First-principles data

1. NpPd7(110) surface (space group Fm-3m, #225): DFT (PBEsol) work function φ 4.43 eV
2. W3B2(301) surface (space group P4/mbm, #127): r2SCAN meta-GGA work function φ 4.69 eV